DFT results

PBE predicts that Al6CaO13Sr3 (R3m, No. 160) (remark: doubtful: it includes the strain energy of another functional's geometry) has an alloy formation enthalpy from the I-43m parent compounds Ca4Al6O13 and Sr4Al6O13 of 3.360 meV per atom.